With transition-state theory on optB88-vdW//r²SCAN+rVV10, we obtain for trichloro(cyclopentadienyl)hafnium adsorbed on a full inhibitor layer of acetic acid (bound by AcOH + NH2* → C2H3O2* + NH3; 4.3 per nm²) on amorphous Si3N4 with surface densities of 4.3 NH2 and 4.3 NH per nm² (lateral cell area 1.16 nm², under 10 Pa of gas) (remark: not checked against measurements; one patch of a glass that a learned potential made; the slab has a lower form; with estimated vibrations) a log₁₀ of the equilibrium fractional surface coverage of the undissociated molecule at 250 °C, reactions excluded of -6.8. Calculations on tricarbonyl(1,3-cyclohexadiene)ruthenium adsorbed on a full inhibitor layer of acetic acid (bound by AcOH + OH* → C2H3O2* + H2O; 3.4 per nm²) on amorphous SiO2 with 4.1×10¹⁴ OH/cm² (lateral cell area 1.45 nm², under 10 Pa of gas) with transition-state theory on optB88-vdW//r²SCAN+rVV10 (remark: not checked against measurements; one patch of a glass that a learned potential made; the slab has a lower form; with estimated vibrations) yield a log₁₀ of the equilibrium fractional surface coverage of the undissociated molecule at 250 °C, reactions excluded of -6.0.